formula & space group & case & functional & maximum first-shell Rb–neighbour separation r$_{max}$ [Å] & mean transverse strain ε$_{trans}$ [%] \\
\hline
PtRb$_2$S$_2$ & Immm, no. 71 & -3.6% axial strain in the [100] direction & GGA-PBE & 4.294 & 1.002 \\